ZrCp(NMe2)3 adsorbed on bare Mo(110), coverage 0.89 per nm², intact / rev-vdW-DF2 / shortest interfacial N-Mo bond, adsorbate N to substrate Mo: 2.25 angstrom